DFT results

| Compound | Symmetry | Theory | Result |
|---|---|---|---|
| TbTiTaO6 | #31 | HSE | density 7.61 g/cm³; E_hull (compound itself excluded from the hull) 13 meV/atom |
| Pd3Sn2P | #36 | r²SCAN | density 8.93 g/cm³; E_hull (compound itself excluded from the hull) 41 meV/atom; E_coh per atom 4.17 eV/atom; density of states at the Fermi energy 0.30 per eV per atom |